Calculated properties

Si solute at the Σ3 (112)[1-10] STGB in fcc Al, on an Al site at a distance of 0.5 Å from the grain boundary plane, 1 solute atom per 0.78 nm² of boundary by r²SCAN (remark: this method missed its lab check) => E_seg relative to a substitutional site in bulk Al (negative if bound) -0.20 eV